Calculated properties

Ti(HI)NI2 adsorbed on N/Ti-terminated TiN(100) | rev-vdW-DF2 (remark: a bond is so stretched that an adsorbate may be little more than its pieces) | nearest-neighbour Ti_ads–N_surf distance: 2.00 Å | shortest Ti-Ti bond length at the adsorbate/surface interface: 2.76 Å | nearest-neighbour I_ads–Ti_surf distance: 3.00 Å | nearest-neighbour N_ads–Ti_surf distance: 1.89 Å | d(I–H) in the adsorbate: 1.65 Å | max. Ti-I bond length (adsorbate): 2.75 Å